Crystal & Case & Method & Remark & Result \\
\hline
perovskite cell of 8 BaZrO3 units with 4 of its barium atoms replaced by calcium & one quasi-random cell, stress-free, space group Pm, pseudocubic axes a ≤ b ≤ c & PBEsol on r2SCAN+rVV10 geometries & not checked against measurements & average a-axis dynamical effective charge of barium 2.65 e; average Ba Born charge Z* parallel to b 2.78 e; avg. Ba Born effective charge (BEC, cc component) 2.70 e; average a-axis dynamical effective charge of calcium 2.59 e; average Ca Born charge Z* parallel to b 2.40 e; avg. Ca Born effective charge (BEC, cc component) 2.63 e \\
β-Si3N4(0001) with 6.0 × 10¹⁴ cm⁻² OH and 6.0 × 10¹⁴ cm⁻² NH & reaction Ru(tmm)(CO)3 → Ru(tmm)(CO)2* + CO (Ru(tmm)(CO)3 = tricarbonyl(trimethylenemethane)ruthenium), 1.50 nm² cell, gas at 10 Pa & transition-state theory on HSE06-D3(BJ)//r2SCAN+rVV10 & not checked against measurements; the slab has a lower form; with estimated vibrations & Ea,des of the gaseous product at 250 °C (Arrhenius) 0.20 eV; log10 of the first-order rate constant for desorption of the gaseous product in s⁻¹ at 250 °C 11.6 \\
melt-quenched amorphous InGaZnO4 (quench rate 270 K/ps) & O atom (bonded to 1 In, 1 Ga and 1 Zn at 1.80 to 2.06 Å), defect-free, quenched sample 1 & DFT-r2SCAN & such values missed their lab check; a learned potential made the glass & NQCC C_Q for ¹⁷O 5.10 MHz; EFG tensor asymmetry 0.38 \\
amorphous In-Ga-Zn oxide (In:Ga:Zn = 5:1:3) & O atom (neighbours Ga at 1.85 Å (which has 4 O), Zn at 1.97 Å (4 O), In at 2.24 Å (6 O), Zn at 2.47 Å (4 O)), defect-free, quenched sample 2, 1 eV broadening, energy scale calibrated to ZnO's measured peak & LAK with a full core hole on r2SCAN geometries & such values missed their lab check; a learned potential made the glass & X-ray absorption onset E_onset at the O K edge (0.25 Mb criterion) 531.94 eV; O K-edge absorption centroid position in the 528–548 eV window 538.10 eV; X-ray absorption peak energy Ep (O K edge, 1st of 2 peaks) 534.1 eV; absorption peak position E_peak at the O K edge (peak 2 of 2) 537.1 eV \\